Computed values

We ran r2SCAN+rVV10 on GeNbSb (P4/nmm) and found that its mean atomic volume is 18.9 Å³/atom.
We ran r2SCAN+U on BiO11Sr2V3 (P-1) and found that its mean atomic volume is 14.4 Å³/atom.
We ran vdW-DF-cx on Zr2PSe2 (R-3m) and found that its mean atomic volume is 21.6 Å³/atom.
We ran r2SCAN meta-GGA on La2Se4Sr (I-42d) and found that its mean atomic volume is 27.5 Å³/atom.
We ran r2SCAN meta-GGA on Ba2O24Ti11 (P1) and found that its mean atomic volume is 12.2 Å³/atom.
We ran r2SCAN+rVV10 on CdLiSe3Tl (Cm) and found that its mean atomic volume is 27.3 Å³/atom.
We ran r2SCAN meta-GGA on N3Sc2Ti2 (C2/m) and found that its mean atomic volume is 11.9 Å³/atom.
When perovskite strontium chromite is calculated with r2SCAN meta-GGA, the mean atomic volume is 11.1 Å³/atom.
We ran r2SCAN+rVV10 on BePo31Tb32 (Pm-3m) and found that its mean atomic volume is 31.2 Å³/atom.
When BaTe2 (I4/mcm) is calculated with r2SCAN+rVV10, the mean atomic volume is 38.6 Å³/atom.
When lithium lead iodide (LiPbI3) (P21/m) is calculated with r2SCAN+rVV10, the mean atomic volume is 38.8 Å³/atom.
We ran r2SCAN meta-GGA on Sc8SiZr24 (P4/mmm) (no spin) and found that its mean atomic volume is 23.4 Å³/atom.